Simulation summary

When the V_Ru–S complex in cubic ruthenium monosilicide (space group #221) (S coordinated by 6 Si and 2 Ru, vacancy formation energy included, S from H$_2$S releasing H$_2$, removed Ru referenced to elemental Ru) is calculated with RPBE on rescaled r2SCAN geometries (remark: not checked against measurements), the energy of solution ΔE$_{sol}$ (ZPE not included) is 4.99 eV and the E$_{sol}$ incl. r2SCAN ZPE is 4.91 eV.
When interstitially incorporated Ti in amorphous W$_4$N (geometry-optimized from the largest cavities, site average) is calculated with r2SCAN (remark: not checked against measurements; a learned potential made the glass; the glass settled further at some sites), the incorporation energy with respect to bulk Ti is -0.28 eV.
We ran rev-vdW-DF2 on r2SCAN+rVV10 geometries on one triplet O2 molecule in vitreous Si$_2$N$_2$O (deepest energy well in a single cell, centered 2.31 Å from the closest atom of the undisturbed matrix, with a closest O–O contact of 2.48 Å) (remark: not checked against measurements; a learned potential made the glass; the search can miss sites where the gas takes an electron or reacts) and found that its incorporation energy E$_{inc}$ (free-gas reference, negative means bound) is 0.65 eV.
When interstitially incorporated Ti in amorphous TiSi (geometry-optimized from the largest cavities, site average) is calculated with PBEsol on r2SCAN geometries (remark: not checked against measurements; a learned potential made the glass), the incorporation energy with respect to bulk Ti is -0.21 eV.